formula & symmetry & case & method & remark & result \\
\hline
clean monoclinic HfO₂(-111) surface & - & N atom (bonded to 2 C and Zr, and to Hf of the surface; N-C 1.46 to 1.47 Å, N-Zr 2.30 Å, N-surface Hf 2.30 Å) of intact adsorbed ZrCp(NMe2)3, coverage 0.76 per nm² & r2SCAN+rVV10 & - & height above the adsorbate-free surface's top heavy atom 1.4 Å \\
aqueous Si-Si bond oxidation reaction Si(SiH₃)(OH)₂-SiH₃ + H₂O₂ (cluster model of silicon) & - & 2 further explicit waters, etchant at 1 mol/L, multistep oxidation & ωB97M-V/SMD//B3LYP-D4 & this method missed its lab check & electronic energy of the reactant complex relative to the separated reactants -37.6 kJ/mol; electronic energy of the first transition state relative to the separated reactants (Si-O forms and 2 H transfers) 23.5 kJ/mol; electronic energy of the first intermediate relative to the separated reactants (adduct) 21.5 kJ/mol; electronic energy of the second transition state relative to the separated reactants (H transfer) 22.3 kJ/mol; electronic energy of the second intermediate relative to the separated reactants (adduct) -6.7 kJ/mol; electronic energy of the third transition state relative to the separated reactants (Si-O forms, Si-Si breaks, O-O breaks and H transfer) 30.1 kJ/mol \\
4H-SiC & - & Be–B defect pair (Be_Si–B_Si), 4H polytype, charge 0, spin 1/2, on the hexagonal site of Si and the hexagonal site of Si, about C1 symmetry & DD-PBE0 on HSE06 geometries & the cell is far too small for this state & net spin on all the B atoms 0.00 electrons; net spin on all the Be atoms 0.02 electrons; net spin on all the C atoms 0.94 electrons; net spin on all the Si atoms 0.04 electrons \\
an As dangling bond (backed by two Ga) with O in place of the As near the interface of Al2O3 on As-terminated GaAs(001) & - & 0.7 Å into the GaAs from interface 1, the upper As-terminated (001) face of GaAs against Al2O3 & HSE06 & one site in one model & net spin moment (charge state 0) 0.00 μB; length of the O atom's shortest bond, to Ga (charge state 0) 1.823 Å; intrinsic atomic orbital (IAO) charge of the O atom (charge state 0) -0.81 e \\
cubic SrTiO3 & Pm-3m & Re on Ti's site & r2SCAN with HSE06 band edges & spin-orbit coupling matters here, and is left out; a charge may not be stable; less sure for a partly filled d or f shell; the host's gap is unsure & transition level above valence band (+1/0) 2.39 eV; transition level below conduction band (+1/0) 0.94 eV; transition level above valence band (0/-3) 3.18 eV; transition level below conduction band (0/-3) 0.15 eV \\
otherwise clean (10-10) surface of GaN subjected to −1.5% strain in the surface plane & - & reaction H* + H* → H2(g) (recombinative desorption) at two bonded surface atoms (Ga-H and N-H), 1.28 nm² cell & r2SCAN+rVV10 & this method missed its lab check on barriers & activation barrier 2.53 eV; reverse barrier (from the adsorbed products) 0.73 eV \\
MoSi₂ & I4/mmm & fluorine trapped by the molybdenum vacancy, F next to 1 Si, including the vacancy's formation, F taken from HF with release of H2, removed Mo referred to the pure element & r2SCAN & not checked against measurements; vacancy energies converge slowly with the cell's size in this crystal & solution energy (without zero-point energy) 4.87 eV; solution energy (with zero-point energy) 4.82 eV \\
abstraction Hf(CH₃O)₄(g) + OH(g) → Hf(CH₃O)₃(HCHO)(g) + H₂O(g) & - & - & ωB97M-V//ωB97X-D3(BJ) & this method missed its lab check on transition metals' reaction enthalpies & reaction enthalpy at 298 K -97.4 kJ/mol; Gibbs energy of reaction at 100 °C and 1 bar -113.5 kJ/mol; Gibbs energy of reaction at 200 °C and 1 bar -118.2 kJ/mol; Gibbs energy of reaction at 300 °C and 1 bar -123.0 kJ/mol; Gibbs energy of reaction at 400 °C and 1 bar -127.9 kJ/mol \\
α-quartz SiO₂ & - & Zr–P defect pair (Zr_Si–P_Si), charge 0, spin 1/2, about C1 symmetry, nucleus: O with 1 Si at 1.63 Å and 1 P at 1.64 Å, 1.64 Å from the atom with the most spin & r2SCAN on HSE06 geometries & this charge is never the stable one; in a test radical the isotropic part was over 25% off the all-electron value & isotropic ¹⁷O hyperfine coupling a -170 MHz; axial ¹⁷O hyperfine coupling b (A∥ = a + 2b) -22.4 MHz \\
Ru2Al3 & I4/mmm & Be migration by the vacancy mechanism, on Al's site, paired with a vacancy of Al, rich limits set by the pure elements or spontaneous vacancies, ignoring other compounds & r2SCAN & this method missed its lab check; diffusion in real samples may be far faster & activation energy of diffusion with equilibrium vacancies (Ru-rich) 2.95 eV; activation energy of diffusion with equilibrium vacancies (Al-rich) 4.23 eV \\
Si & - & Ga–Au defect pair (Ga_Si–Au_Si), net spin 2 μB at charge 0 and 1 μB at charge -1 & HSE06 + one-dimensional multiphonon theory & the spin is unsure; from an extrapolated curve; other routes probably dominate; such values missed their lab check badly, and real capture can be far faster & direct multiphonon capture cross-section at 300 K (electron capture at charge 0) 1.6e-19 cm²; direct multiphonon capture cross-section at 150 K (electron capture at charge 0) 3.4e-21 cm²; direct multiphonon capture cross-section at 450 K (electron capture at charge 0) 9.7e-19 cm²; direct multiphonon capture coefficient at 300 K (electron capture at charge 0) 3.4e-12 cm³/s; activation energy of the capture cross-section near 300 K (electron capture at charge 0) 0.13 eV; direct multiphonon capture cross-section at 300 K (hole capture at charge -1) 2.7e-21 cm² \\
isolated Mg adatom on H-covered Ru(0001) (1 ML H, fcc sites) & - & - & r2SCAN+rVV10 & - & distance to the nearest H atom (at its lowest site) 2.01 Å; height above the clean surface's outermost atom (at its lowest site) 1.17 Å; Bader charge (at its lowest site) 1.35 e; magnitude of its Hirshfeld spin moment (at its lowest site) 0.19 μB \\
amorphous InGaO_x (In/Ga = 1/2) & - & Ga atom (bonded to 5 O; 2.93 Å from the defect) at an O vacancy holding one H (charge -1; as H on metal; the missing O was bonded to 3 Ga; nearest metals Ga at 1.9 Å, Ga at 2.2 Å, Ga at 2.5 Å, Ga at 2.5 Å and Ga at 2.9 Å) & r2SCAN & not checked against measurements; a learned potential made the glass; metals trap two of the electrons, and in HSE06 such forms are almost never as stable as charge +1; includes a lasting rearrangement of the glass; without the cell's charged background, about 0.2 eV higher per unit of positive charge; with the core hole its sign may differ & initial-state Ga 1s binding-energy shift (relative to its element's mean in the defect-free film) 0.07 eV; initial-state Ga 1s binding-energy shift (relative to the same atom without the defect) -0.22 eV \\
substitutional Pt on the Ta site 0.6 Å below the N-terminated ε-TaN(10-11) surface & - & - & r2SCAN+rVV10 on rescaled rev-vdW-DF2 geometries & the same calculation in rev-vdW-DF2 missed its lab check on pure metals & substitution energy (Pt taken from solid Pt, Ta returned to solid Ta) 1.89 eV \\
the reaction AlHI* → AlI* + H* on Al/Cu-terminated θ-CuAl2(101) & - & - & RPBE//rev-vdW-DF2 & the saddle has no imaginary mode on a rigid slab & activation barrier from the adsorbed reactant 0.24 eV \\
sapphire (Al₂O₃) & - & O–La defect pair (Oᵢ–La_Al), charge +1, spin 1/2, about C1 symmetry, nucleus: O with 3 Al at 1.84 to 1.95 Å and 1 La at 2.52 Å, 3.34 Å from the atom with the most spin & DD-PBE0 on HSE06 geometries & - & isotropic ¹⁷O hyperfine coupling a -13.6 MHz; axial ¹⁷O hyperfine coupling b (A∥ = a + 2b) -7.63 MHz; quadrupole coupling eQVzz/h of ¹⁷O 2.67 MHz; net spin on the atom (in its Voronoi cell) 0.042 electrons \\